rhombohedral Li$_{2}$BaMg$_{2}$Si$_{2}$ (space group R$\bar{3}$m); DFT (PBEsol); density of states within about 0.4 eV of the Fermi energy 0.188 states/eV per atom